First-principles data

| Compound | Space group | Case | Functional | Remark | Result |
|---|---|---|---|---|---|
| wurtzite AlN alloyed with Zn and Zr at 16.7% and 16.7% of the cation sites, respectively | - | (0001) film, +3% biaxial strain, Al32Zn8Zr8N48 SQS cell, homogeneous polarization switching via the h-BN-like structure | DFT-LDA | not checked against measurements | ΔE_sw (switching barrier) 120.9 meV per formula unit; energy of the switched state relative to the initial state, with the dopant sites unchanged -6.7 meV per formula unit; spontaneous polarization P_s (half the switched charge along c) 99.7 μC/cm² |
| SiH2Cl2 adsorbed on the clean GaSb(110) surface | - | non-dissociative adsorption, θ = 0.63 nm⁻² | r2SCAN+rVV10 | at best metastable, as a reacted form is lower in r2SCAN+rVV10 | Q_Bader(adsorbate), net -0.05 e; adsorption-induced change in vacuum level, ΔE_vac -0.10 eV |
| F adsorbed on clean Nb(110), coverage 13.0 nm⁻² | - | reaction HF(g) → F(surface) + 1/2 H2(g), simulation cell with a 0.92 nm² cross-section parallel to the surface | RPBE//r2SCAN+rVV10 | r2SCAN+rVV10 missed its lab check | average reaction energy from zero to this coverage -1.65 eV |
| (0001) surface of α-quartz SiO2 with 9.7 F per nm², then 4.2 HF per nm² adsorbed | - | removal of one surface atom as H2O(g), simulation cell with a 1.44 nm² cross-section parallel to the surface | HSE06//r2SCAN+rVV10 | not checked against measurements; a rebuilt layer, which a real surface needn't reach; an upper bound | energy cost of removal at the easiest site found, with any ligands abstracted from the surface 0.63 eV |
| GaN(10-10), with one NH2 on each top Ga and one H on each top N | - | band of the Ga-N stretch of NH2 bonded to Ga (2 modes per cell) at the reacting site before the step N-H* + SiMe3(NMe2) → N-SiMe3* + HNMe2, 1.0 nm² cell | r2SCAN+rVV10 | - | mean length of the bonds involved in the stretch 1.892 Å; Cartesian spring constant between the bonded atoms along the internuclear axis 13.5 eV/Å² |
| gaseous SnEt3 | - | name: triethyltin | binary-encounter-Bethe (BEB) theory on G0W0 levels//ωB97X-D3(BJ) | not checked against measurements | total electron impact ionisation cross-section at 8 eV 0.140 Å²; total electron impact ionisation cross-section at 10 eV 0.772 Å²; total electron impact ionisation cross-section at 12 eV 1.80 Å²; total electron impact ionisation cross-section at 15 eV 4.43 Å²; total electron impact ionisation cross-section at 20 eV 9.99 Å²; total electron impact ionisation cross-section at 30 eV 17.5 Å² |
| a-In–Ga–Zn–O with cation ratio In:Ga:Zn = 2:1:3 | - | Ga atom (with a share of the trapped electrons; neighbours O at 1.87, 1.88 and 1.91 Å; nearest metal In at 2.58 Å; 2.49 Å from the defect) at interstitial H (charge -1; as a hydroxyl; nearest metals Zn at 2.4 Å, Ga at 2.5 Å, Ga at 2.5 Å, Ga at 2.6 Å and Zn at 3.3 Å) | LAK ΔSCF on r2SCAN geometries | not checked against measurements; a learned potential made the glass; metals trap two of the electrons, and in HSE06 such forms are almost never as stable as charge +1; includes a lasting rearrangement of the glass; without the cell's charged background, about 0.2 eV higher per unit of positive charge | Ga 2p XPS binding energy shift vs. the mean over Ga atoms in the defect-free film -0.39 eV |
| the reaction CHNH* → CH* + NH* on Sc/Si-terminated ScSi(010) (axes c < a < b) | - | - | RPBE//rev-vdW-DF2 | - | activation energy from the adsorbed reactant 1.18 eV |
| reaction of adsorbed cyclo[CCHCHCH(O)CHCH] with adsorbed O to adsorbed cyclo[CCCHCH(O)CHCH] and OH on Ir(100) | - | - | optB88-vdW//rev-vdW-DF2 | the same calculation in rev-vdW-DF2 missed its lab check; the barrier may be too low, as DFT didn't follow the whole path | energy barrier measured from the isolated adsorbed reactants 1.34 eV |
| W-for-Cu substitution at the (211) twin boundary in θ-CuAl2 | - | solute coverage 1.36 atoms/nm² | LAK + Landauer transport | the same calculation in r2SCAN missed its lab check on pure metals' clean boundaries; may include another fault beside the boundary; may not be converged | increase in resistance-area product over the clean boundary 0.134 fΩ m²; RA 1.08 fΩ m²; mean probability of electron backscattering at the interface 50.2 %; areal Landauer conductance 0.4643 ×10¹⁵ S/m² |
| the reaction Ni(CH2CHCH2)2* → Ni(CH2CHCH2)(CH2CCH2)* + H* on Si-terminated NiSi2(111) precovered with 5.2 CH2CHCH2 per nm² | - | 1.15 nm² cell | harmonic transition-state theory on rev-vdW-DF2 | this method missed its lab check on clean surfaces' barriers; the surface itself rearranges; it may split as it lands; the layer has a lower arrangement that the search missed; the search may have missed a lower arrangement of the layer; may be too fast, as any rise to the separated fragments isn't counted | log₁₀ of the forward rate constant k_f (s⁻¹) at 200 °C -14.5; log₁₀ of the forward rate constant k_f (s⁻¹) at 300 °C -10.0; log₁₀ of the forward rate constant k_f (s⁻¹) at 400 °C -6.8 |
| 4H-carborundum | - | complex of a S substitutional on C and a B substitutional on C, 4H polytype, charge -1, on the C site with 4 Si at 1.88 to 1.90 Å and the C site with 4 Si at 1.89 Å, atom: Si with 2 C at 1.85 to 1.86 Å, 1 B at 1.87 Å and 1 S at 2.18 Å, 1.9 Å from the defect | r2SCAN meta-GGA | - | QTAIM atomic charge of Si in the ground state 2.51 e; defect-induced change in the Bader charge on silicon -0.22 e |
| single SnS2 sheet placed on a single polar sheet of CuBiP2S6 | - | √3×√3 on 1×1, rotated 30°, polar layer strained to match, dipole switched from pointing away from SnS2 to pointing toward it | r2SCAN+rVV10 | not checked against measurements | energy change per unit area -1.55 meV Å⁻²; ESP step change (top-side vacuum minus bottom-side vacuum) 0.632 V; shift in VB offset, SnS2 VB top minus polar-layer VB top -0.336 eV; variation of the conduction band offset (CBO), taken as SnS2 minus the polar layer -0.366 eV; variation of the average electric potential at the SnS2 atomic positions, measured from the corresponding polar-layer average 0.358 V |
| K substituted at the Zr position in non-crystalline Ru50Zr50 | - | averaged over the different sites | r2SCAN meta-GGA | a learned potential made the glass | net Bader charge of K 0.56 e; V_B(K) 15.2 Å^3; magnetic moment of the potassium atom, m(K) 0 μ_B; nearest-neighbor distance of K 3.02 Å |
| amorphous indium zinc oxide with an atomic In:Zn ratio of 1:1 | - | In atom (bonded to 5 O; 2.65 Å from the defect) at an O vacancy holding two H (charge +2; as one H on metal and a hydroxyl; the missing O was bonded to 3 In; nearest metals In at 1.9 Å, In at 2.3 Å, In at 2.7 Å, Zn at 3.3 Å and Zn at 3.4 Å) | HSE06 on r2SCAN geometries | such values missed their lab check, which had only other elements; a learned potential made the glass; includes a lasting rearrangement of the glass | C_Q(¹¹⁵In) -246 MHz |
| amorphous indium zinc oxide with an atomic In:Zn ratio of 5:1 | - | In atom (bonded to 5 O; 3.91 Å from the defect) at interstitial H (charge +1; as a hydroxyl; nearest metals In at 2.6 Å, In at 2.8 Å, In at 2.9 Å, In at 2.9 Å and In at 3.1 Å) | HSE06 on r2SCAN geometries | such values missed their lab check, which had only other elements; a learned potential made the glass | C_Q(¹¹⁵In) 251 MHz |
| Ni3Si | Pm-3m | Mo migration by the vacancy mechanism, on Ni's site, paired with a vacancy of Ni | RPBE on r2SCAN geometries | the same calculation in r2SCAN missed its lab check; an upper bound | activation energy of diffusion at a fixed vacancy concentration 0.68 eV |
| monolayer SnGeSeTe adopting the SnS structure, with Ge and Se located above Sn and Te | - | uniform switching path, fixed lattice constants | HSE06 on r2SCAN+rVV10 geometries | not checked against measurements; not at this method's own saddle | transition barrier between opposite polarization states 345.97 meV per 4-atom cell |
| Pca21-phase ZrO2 with strontium on 3.12% of its cation sites, 1.56% of its O sites vacant to compensate and a further 3.12% vacant without compensation | - | zero stress, single Zr31SrO61 SQS, homogeneous polarization switching via Pbcm, O ions crossing the cation planes | DFT (PBEsol) | not checked against measurements | ΔE_sw (switching barrier) 125.2 meV per formula unit; energy of the switched state relative to the initial state, with the dopant sites unchanged 10.7 meV per formula unit; spontaneous polarization P_s (half the switched charge along c) 64.3 μC/cm² |
| one Zr atom on free-standing monolayer 1H-MoS2 with O in place of both S atoms of one column | - | - | HSE06+rVV10 on r2SCAN+rVV10 geometries | not checked against measurements; assumes that the spin changes freely | barrier to cross the sheet from its landing position 1.88 eV |
| antipolar Pbca phase of HfO2 with Y and Ta substituted on 6.25% and 6.25% of the cation sites, respectively | - | ε_xx = ε_yy = +2% referred to the polar phase's (001) plane, this phase's own lowest-energy orientation, one SQS realization, Hf28Y2Ta2O64 | r2SCAN meta-GGA | not checked against measurements | calculated E_g (counting any defect levels) 4.1 eV |
| ordered In0.5Al0.5P | P-4m2 | Li substitutional on In | HSE06 hybrid DFT | - | d_NN(Li–P) at q = 0 2.48 Å; distance of the Li atom from the lattice site, charge 0 0.02 Å; d_NN(Li–P) at q = -1 2.40 Å; distance of the Li atom from the lattice site, charge -1 0.07 Å; d_NN(Li–P) at q = -2 2.43 Å; distance of the Li atom from the lattice site, charge -2 0.02 Å |
| clean (111) surface of Au | - | reaction AlMe3 → AlMe2* + Me* (dissociative adsorption), cell cross-section 1.16 nm² parallel to the surface | RPBE//r2SCAN+rVV10 | r2SCAN+rVV10 missed its lab check on barriers | forward reaction barrier from the adsorbed state -0.01 eV; ΔE_TS with reactants at infinite separation as reference 0.50 eV; ΔE‡_rev 0.22 eV; E_a,overall (largest energy increase from any state to a later one) 0.51 eV |
| one H atom captured in an O vacancy in a-InWZnO_x (In:W:Zn = 3:1:2) | - | mean value over the sites | HSE06 + transition-state theory with r2SCAN prefactors | a learned potential made the glass; not checked against measurements | log10 of the rate in Hz at 100 °C for the lowest-barrier hop that takes H off a metal and into a hydroxyl, charge +1 -0.2; log10 of the rate in Hz at 250 °C for the lowest-barrier hop that takes H off a metal and into a hydroxyl, charge +1 3.5; log10 of the rate in Hz at 400 °C for the lowest-barrier hop that takes H off a metal and into a hydroxyl, charge +1 5.7 |
| diffusion of the pair of substitutional Nb and a vacancy on Al sites along the Σ3 (111)[1-10] symmetric tilt grain boundary in CsCl-type IrAl | - | - | RPBE | not checked against measurements | ΔE_m ([1-10]) 2.06 eV; ΔE_m ([11-2]) 2.06 eV; excess migration barrier over bulk for the easiest direction -1.43 eV; migration barrier in the easiest direction minus the bulk's, plus the segregation energy -1.91 eV |
| V-decorated Mo(110)–bcc Ta(110) coincidence interface | - | one solute per 0.63 nm² of interface, lattice-matched at 9:8 surface cells with a 19.5° twist, mismatch strain of 1.1% and 1.1% taken up by Ta | r2SCAN meta-GGA | this method missed its lab check; an idealized interface, with no sites tried inside the Ta; an atom of the conductor has entered the other material | effect of solute on work of separation, per solute atom, Rice-Wang (positive = cohesion-enhancing, negative = embrittling), Mo-side fracture surface carrying the solute -0.05 eV; ΔW_sep per unit area, solute staying with the Mo slab on separation -0.01 J m-2 |
| electron attachment to an isolated TaF4(NCO) molecule with dissociation into neutral TaF4 and the NCO⁻ anion | - | - | CCSD(T)//ωB97X-D3(BJ) | not checked against measurements | 0 K thermochemical limit for the reaction 1.01 eV |
| monoclinic hafnium dioxide | P21/c | complex of a S substitutional on O and an Al substitutional on Hf, charge 0, spin 1/2, on the O site with 3 Hf at a mean 2.08 Å, about C1 symmetry, nucleus: Al with 4 O at 1.76 to 2.09 Å and 1 S at 2.25 Å, part of the defect, 2.25 Å from the atom with the most spin | HSE06 hybrid DFT | this charge is never the stable one; the isotropic part lacks core polarization | isotropic hyperfine parameter a for ²⁷Al -7.73 MHz; axial part b of the aluminum-27 hyperfine interaction (A∥ = A_iso + 2b) 0.87 MHz |
| magnesium aluminium oxide spinel | - | Ru in an interstitial position | HSE06 hybrid DFT | a lower state may be missing; the guest may have taken a host atom's site; less sure for a partly filled d or f shell; a charge may not be stable; an unsure finite-size correction; the carriers may be the host's own; the host's gap may be too narrow; this method missed its lab check | transition level ε(4+/5+) measured from the VBM 0.16 eV; transition level ε(4+/5+) measured down from the CBM 7.02 eV |
| single interstitial Ni atom in a-LaAlO3 | - | charge +1 e, most stable site in each amorphous cell, cell-averaged | r2SCAN meta-GGA | a learned potential made the glass | net Bader charge of Ni 0.67 e; total spin moment of the cell 1 μ_B |
| rhodium monosilicide (RhSi) | Pnma | Cd substitutional on Rh | RPBE on r2SCAN geometries | not checked against measurements | solution energy of Cd relative to bulk Cd and bulk Rh 2.80 eV |
| bixbyite yttrium(III) oxide | - | O-vacancy-assisted migration of O-site F, path: the lowest for long-range travel, charge +3 | r2SCAN meta-GGA | the pair may not be bound; not checked against measurements | diffusion barrier 1.12 eV |